Calculated properties

Crystal  Functional  Minimum adsorbate–surface C–Ir distance [Å]  Maximum C–C bond distance in the adsorbate [Å]
cyclo[CCH2CH2CHCHCH2CH2CH] adsorbed on Ir(111)  rev-vdW-DF2  2.05  1.55